{"compound": "BiSbS3", "space_group": "Pnma", "system": "(201) surface", "method": "r²SCAN+rVV10", "specific surface energy [J m⁻²]": 0.34}
{"compound": "Zr5O2N", "space_group": "C2/c, No. 15", "method": "r2SCAN", "cell volume per atom [Å3/atom]": 15.0}
{"compound": "Ta24W7Fe", "space_group": "Fm-3m, No. 225", "method": "r2SCAN", "μ_0M_s [T]": 0.00, "absolute DOS spin polarization at EF [%]": 0.00}
{"compound": "ScTaC2 (10-14) surface", "space_group": "R-3m, No. 166", "method": "r2SCAN", "specific surface energy [J m⁻²]": 1.62}
{"compound": "NaRhTe2", "space_group": "P-3m1, No. 164", "method": "r²SCAN+rVV10", "crystal density [g/cm3]": 6.40, "energy relative to competing phases [meV per atom]": 10, "cohesive energy [eV/atom]": 3.68}
{"compound": "HfZn2Al", "space_group": "P4/mmm", "system": "(212) surface", "method": "PBEsol", "work function φ [eV]": 4.06}
{"compound": "Mg31Ru32SiP32", "space_group": "Cm, No. 8", "method": "PBEsol", "total magnetic moment per atom [Bohr magnetons per atom]": 0.00}
{"compound": "Zr3GeO8", "space_group": "I-42m", "method": "r2SCAN", "self-trapped electron level depth [eV]": 1.30, "stabilization energy due to electron self-trapping [eV]": 0.50, "depth of the self-trapped electron level on Zr [eV]": 1.30}
{"compound": "LaGeSe3", "space_group": "P2_1/c, No. 14", "method": "r2SCAN", "shear modulus [GPa]": 21, "E-modulus [GPa]": 53}
{"compound": "Ag3V4O12", "space_group": "P1", "system": "(012) surface", "method": "r²SCAN+U+rVV10", "specific surface energy [J m⁻²]": 0.54}
{"compound": "MgHf5N6", "space_group": "C2/m, No. 12", "method": "PBEsol", "total magnetic moment per atom [Bohr magnetons per atom]": 0.00}
{"compound": "TaW", "space_group": "Fd-3m, No. 227", "system": "Co in an interstitial position (Co_i)", "method": "r2SCAN", "change in cell volume induced by one extra cobalt atom [Å3]": 18.7, "Co-induced change in net cell magnetic moment (one atom added) [Bohr magnetons]": 0.00}
{"compound": "Cs2SiB4O9", "space_group": "C2, No. 5", "system": "start: r²SCAN", "method": "GW (G₀W₀@r²SCAN)", "calculated Eg [eV]": 8.02}
{"compound": "Bi2O3", "space_group": "P-421c", "method": "HSE06", "calculated smallest direct gap [eV]": 2.86, "calculated Eg^SOC [eV]": 2.64, "crystal density [g/cm3]": 8.73, "energy relative to competing phases [meV per atom]": 12, "expt.": "band gap = 2.58 eV (β, tetragonal), band gap = 2.58 eV (β, indirect), density = 9.14 g/cm³ (β, tetragonal)"}
{"compound": "AgHf8Zr7O32", "space_group": "P1, No. 1", "method": "r2SCAN", "crystal density [g/cm3]": 8.25, "energy relative to competing phases [meV per atom]": 58, "cohesive energy [eV/atom]": 7.33}
{"compound": "SrPb3S4", "space_group": "Pm-3m, No. 221", "method": "r²SCAN+rVV10", "bulk elastic modulus [GPa]": 59}